DFT results

tetragonal Sr3Ti2O7(001) on a tetragonal Cu2ZnSnS4(100) substrate; r2SCAN+rVV10; shortest distance across: 1.91 Å
Fm-3m ZrC(100) on Fd-3m ZnAl2S4(100); r2SCAN+rVV10; shortest distance across: 1.95 Å; interface dipole: -0.76 eV
Fd-3m LaRu2(111) on F-43m InSb(111)A; r2SCAN+rVV10; shortest distance across: 2.56 Å
cubic BP(100) on an orthorhombic AlO2H(100) substrate; r2SCAN+rVV10; shortest distance across: 1.42 Å; interface dipole: 2.35 eV